DFT results

BaPdGeSi2 (I4mm)
functional: SevenNet-l3i5 (machine-learned potential)
atomic volume: 21 A^3/atom

SrYB2O6 (R-3)
functional: DFT (r2SCAN)
atomic volume: 13 A^3/atom